r2SCAN+rVV10 run on SiMe4 adsorbed on a free monolayer of WSe2, coverage 0.66 per nm², intact finished: shortest nonbonded H···Se distance between adsorbate H and surface Se = 3.08 angstrom